Computed values

At the DFT-r2SCAN level, BaHfN₂ (101) (No. 129) (terminated by Ba over N) shows a depth of empty surface states below the conduction band minimum of 0.21 eV and a tensile surface stress τ averaged over in-plane directions of 2.1 N/m. According to r²SCAN+rVV10, the (011) surface of SnSO4 (P-1) (ending in Sn over 2 O) has a depth of empty surface states below the conduction band minimum of 0.27 eV and a tensile surface stress τ averaged over in-plane directions of -0.1 N/m. According to DFT-r2SCAN, Cu₅V₂O₁₀ (101̄) (No. 14) (terminated by O over O, O, Cu, CuO and O) has a depth of empty surface states below the conduction band minimum of 0.25 eV and a tensile surface stress τ averaged over in-plane directions of 0.8 N/m. At the DFT-r2SCAN level, 2H-copper indium oxide (101̄2) (terminated by O over CuO) shows a depth of empty surface states below the conduction band minimum of 0.21 eV and a tensile surface stress τ averaged over in-plane directions of 1.7 N/m.